DFT results

When Cs2NdNpO6 (space group Fm-3m) is calculated with HSE (remark: 4f levels left out), the computed minimum direct band gap is 3.03 eV, the computed E_g (with SOC) is 2.54 eV and the computed minimum direct band gap with spin-orbit coupling is 2.57 eV.